First-principles data

At the revTPSS level, a neutral Ag-on-Li antisite defect (AgLi) (next to 4 Ag and 4 Li) in Li$_{2}$AgIn intermetallic in F$\bar{4}$3m (32-atom host supercell, chemical potentials taken from the elemental phases) (remark: doubtful: it includes the strain energy of another functional's geometry) shows an E$_{form}$ of 0.32 eV.
According to DFT-PBEsol, a neutral Te-on-S antisite in Cd4SSeTe2 in R3m (32-atom cell, from the pure elements) has an E$_{form}$ of 0.38 eV.
According to MACE-MPA-0 (machine-learned potential), a neutral In vacancy (site 2 of 3) in InGaAsSb in Pm (24-atom cell, from the pure elements) has an E$_{form}$ of 1.84 eV.
According to DFT (LDA), a neutral Ge-on-Si antisite defect (GeSi) (site 1 of 2) in GeSi$_{5}$N$_{8}$ in I$\bar{4}$ (56-atom host supercell, chemical potentials taken from the elemental phases) (remark: doubtful: it includes the strain energy of another functional's geometry) has an E$_{form}$ of 2.75 eV.
At the PW91 level, a neutral In interstitial (In$_\text{i}$) in indium gallium nitride InGa$_{2}$N$_{3}$ in P3m1 (36-atom host supercell, chemical potentials taken from the elemental phases) (remark: doubtful: it includes the strain energy of another functional's geometry) shows an E$_{form}$ of 7.56 eV.
At the DFT-PBE level, a neutral N interstitial (N$_\text{i}$) in Ge$_{3}$N$_{4}$ in I$\bar{4}$3d (Ge-rich environment, 28 atoms per supercell) shows an E$_{form}$ of 3.96 eV.
According to DFT-PBEsol, a neutral H interstitial (H$_\text{i}$) in Ti$_{8}$Si$_{7}$Ge in C2/m (32-atom host supercell, chemical potentials taken from the elemental phases) has an E$_{form}$ of 0.50 eV.
According to PET-MAD-S 1.6 (machine-learned potential), a neutral F interstitial (F$_\text{i}$) in Mg$_{2}$TeS in P$\bar{4}$m2 (32-atom host supercell, chemical potentials taken from the elemental phases) has an E$_{form}$ of -4.55 eV.
According to DFT-PBE, a neutral Sn interstitial (Sn$_\text{i}$) in Sn$_{2}$Si$_{4}$CGe$_{5}$ in P1 (24-atom host supercell, chemical potentials taken from the elemental phases) has an E$_{form}$ of 2.35 eV.
At the DFT-PBE level, a neutral F interstitial (F$_\text{i}$) in 3C-SiC in F$\bar{4}$3m (Si-rich environment, 54 atoms per supercell) (remark: doubtful: it includes the strain energy of another functional's geometry) shows an E$_{form}$ of 2.91 eV.
At the DFT-r2SCAN level, a neutral vacant Ge site (VGe) in Mg$_{2}$GeHfO$_{6}$ in R3 (40-atom host supercell, chemical potentials taken from the elemental phases) shows an E$_{form}$ of 11.04 eV.
At the DFT (LDA) level, a neutral Ag-on-Mg antisite defect (AgMg) in magnesium silver antimonide MgAgSb in I$\bar{4}$m2 (+1.2% biaxial (001) strain, 24-atom supercell, elemental reference states) (remark: doubtful: it includes the strain energy of another functional's geometry) shows an E$_{form}$ of 1.19 eV.
At the PBE+D3 level, a neutral Zn-on-Ga antisite in MgZnGa4O8 in F-43m (28-atom cell, from the pure elements) (remark: doubtful: it includes the strain energy of another functional's geometry) shows an E$_{form}$ of 3.07 eV.
At the DFT-r2SCAN level, a neutral Cu vacancy in CuCr2S4 in I41/amd (28-atom cell, from the pure elements) (remark: doubtful: it includes the strain energy of another functional's geometry) shows an E$_{form}$ of 1.62 eV.
According to MACE-MPA-0 (machine-learned potential), a neutral vacant Ga site (VGa) in GaAl$_{2}$PAs$_{2}$ in Imm2 (30-atom host supercell, chemical potentials taken from the elemental phases) has an E$_{form}$ of 3.30 eV.
At the DFT-PBEsol level, a neutral S vacancy (next to 3 Al and 1 Hg) in HgFeAl4S8 in F-43m (28-atom cell, from the pure elements) shows an E$_{form}$ of 1.45 eV.
According to DFT (LDA), a neutral O interstitial (O$_\text{i}$) in Se in P3$_{1}$21 (27-atom host supercell, chemical potentials taken from the elemental phases) has an E$_{form}$ of 0.02 eV.
According to PET-OMat-S (machine-learned potential), a neutral As vacancy in Ca4In4SbAs3 in R3m (24-atom cell, from the pure elements) has an E$_{form}$ of 2.25 eV.
At the DFT-r2SCAN level, a neutral O interstitial in wurtzite MgO in P63mc (36-atom cell, O-rich) shows an E$_{form}$ of 1.50 eV.
At the DFT-PBE level, a neutral O interstitial (O$_\text{i}$) in mercury zinc telluride Hg$_{2}$ZnTe$_{3}$ in C2 (24-atom host supercell, chemical potentials taken from the elemental phases) shows an E$_{form}$ of -0.94 eV.
At the DFT (LDA) level, a neutral Ta vacancy in TaWMo2N4 in P3m1 (32-atom cell, from the pure elements) (remark: doubtful: it includes the strain energy of another functional's geometry) shows an E$_{form}$ of 1.12 eV.
According to PET-OMat-S (machine-learned potential), a neutral Al-on-In antisite defect (AlIn) (site 3 of 3) in AlIn$_{3}$P$_{2}$As$_{2}$ in Pm (32-atom host supercell, chemical potentials taken from the elemental phases) has an E$_{form}$ of -0.56 eV.
At the DFT-r2SCAN level, a neutral Al-on-As antisite defect (AlAs) in Al$_{5}$P$_{4}$As in I$\bar{4}$ (40-atom host supercell, chemical potentials taken from the elemental phases) shows an E$_{form}$ of 4.40 eV.
At the DFT (LDA) level, a neutral vacant Li site (VLi) in lithium iron phosphide LiFeP in P4/nmm (24-atom host supercell, chemical potentials taken from the elemental phases) shows an E$_{form}$ of 1.83 eV.